## monoclinic scandium indium aluminum nitride (Sc₃In₂AlN₆) (C2/m, #12), +3% (001) biaxial strain, out-of-plane dimension fixed
PBE results
hole conductivity effective mass (directional harmonic mean): 0.612 m0
energy relative to the unstrained structure: 26.78 meV/atom
average in-plane normal stress (+ tensile, − compressive): 11.77 GPa